Simulation summary

Q: What does r2SCAN give for Y₁₀Ge₃Sb₃ (P6̄2m, #189)?
A: The shear modulus of elasticity is 47.0 GPa, the Young's modulus (Y) is 116 GPa, the Poisson ratio (ν) is 0.23, the density ρ is 5.78 g/cm3, the modulus of hydrostatic compression is 71.0 GPa and the universal anisotropic index is 0.06.

Task: estimate the r2SCAN result for MnNi₂Pd₆ (C2/m, #12).
Answer: shear modulus of elasticity 65.3 GPa, Young's modulus (Y) 173 GPa, Poisson ratio (ν) 0.33, density ρ 10.6 g/cm3, modulus of hydrostatic compression 167 GPa and universal anisotropic index 1.1

Task: estimate the r2SCAN result for CaYPt2P2 (P-3m1).
Answer: shear modulus of elasticity 48.4 GPa, Young's modulus (Y) 127 GPa, Poisson ratio (ν) 0.32, density ρ 8.26 g/cm3, modulus of hydrostatic compression 106 GPa and universal anisotropic index 0.52

Task: estimate the r2SCAN result for ZrPd₇Ge₂ (I4/mmm, #139).
Answer: shear modulus of elasticity 59.8 GPa, Young's modulus (Y) 160 GPa, Poisson ratio (ν) 0.34, density ρ 10 g/cm3, modulus of hydrostatic compression 166 GPa and universal anisotropic index 0.28

Task: estimate the r2SCAN result for SrLaAu (Cmcm, #63).
Answer: shear modulus of elasticity 14.6 GPa, Young's modulus (Y) 38.0 GPa, Poisson ratio (ν) 0.30, density ρ 7.34 g/cm3, modulus of hydrostatic compression 31.2 GPa and universal anisotropic index 0.43

Q: What does r2SCAN give for SrRhPd₂B (P4/mmm, #123)?
A: The shear modulus of elasticity is 40.7 GPa, the Young's modulus (Y) is 111 GPa, the Poisson ratio (ν) is 0.36, the density ρ is 8.62 g/cm3, the modulus of hydrostatic compression is 132 GPa and the universal anisotropic index is 4.0.

Q: What does r2SCAN+rVV10 give for Y5BiTe5 (C2/m)?
A: The shear modulus of elasticity is 32.5 GPa, the Young's modulus (Y) is 80.9 GPa, the Poisson ratio (ν) is 0.24, the density ρ is 6.16 g/cm3, the modulus of hydrostatic compression is 52.4 GPa and the universal anisotropic index is 1.4.

Task: estimate the r2SCAN result for Sr₃IrO₆ (P1, #1).
Answer: shear modulus of elasticity 44.0 GPa, Young's modulus (Y) 115 GPa, Poisson ratio (ν) 0.31, density ρ 6.44 g/cm3, modulus of hydrostatic compression 101 GPa and universal anisotropic index 0.38